Crystal, Symmetry, Case, Method, Remark, Result
gas-phase dissociation LaH(OMe)2 → LaH(OMe) + OCH3, -, -, B2GP-PLYP-D3(BJ)//ωB97X-D3(BJ), not checked against measurements, energy required to break the bond at T = 0 K 4.79 eV
"monolayer MoS2, with one top S in 16 missing", -, "etch step NF3(g) → F (on 2 Mo) + NF2 (near the surface, with no covalent bond to it) (NF3 breaking its N-F bond), 1.40 nm² surface cell", rev-vdW-DF2//r2SCAN+rVV10, not checked against measurements, energy change on adsorption of the intact reactant (negative if bound) -0.18 eV
(10-10) surface of wurtzite (P63mc) AlN, -, "with water at a chemical potential of -1.0 eV from a free molecule's energy at 0 K, lowest termination found", r2SCAN+rVV10, this method missed its lab check, surface energy -0.48 J/m²
M-phase (P21/c) HfO2 (-101) film with 8 layers of metal ions and vacuum on both sides, -, "NH substituted for O on both faces, 3 per face per 35 Å² cell", r2SCAN+rVV10, not checked against measurements, magnitude of the in-plane cation off-centering relative to the anions at the slab center 0.057 Å; out-of-plane cation–anion polar displacement magnitude δ⊥ at the film center 0.000 Å
gas-phase dissociation SiCl(NMe2)3⁺ → SiCl(NMe2)2 + NMe2⁺, -, -, ωB97M-V//ωB97X-D3(BJ), "not checked against measurements; a ground state's spin is unsure; the ion is taken intact, though it has a lower isomer", energy of dissociation at 0 K 5.47 eV
gas-phase reaction Si(CH3)3(NHSi(CH3)3) + Si(NH2)4 → Si(CH3)3(NH2) + Si(CH3)3(NHSi(NH2)3), -, second reactant: a molecular model of an amino group; surface modeled: silicon nitride, r2SCAN-D4//ωB97X-D3(BJ), not checked against measurements, enthalpy change from reactants to products at 298 K 0.7 kJ mol⁻¹
H_i in an m-HfO2(010) stack between TiN(001) electrodes with 7.5 O/nm² in excess, -, "in m-HfO2, 8.4 Å from the electrode surface plane at interface 1, areal density 9.4×10¹³ cm⁻²", r²SCAN, one site in one model, "defect charge state q at the Fermi level of the electrode 1 e; Bader electrons gained by the electrode from the defect 0.36; Q_Bader(H) 0.59 e; shortest bond length of the H atom, to O 0.980 Å"
KAu4In2, I4/mcm, r2SCAN structure, LAK, -, Fermi velocity averaged over the Fermi surface 9.91 ×10⁵ m/s